## Mg2Cd2PdPtCu6 in R3m
BEEF-vdW results
remark: doubtful: it includes the strain energy of another functional's geometry
formation energy: -0.21 eV/atom

## In4S2Se3Te in Pm, no. 6
r2SCAN+D3(BJ) results
remark: doubtful: the gap is so narrow that the bands may be inverted
mean electron effective mass: 0.31 m_e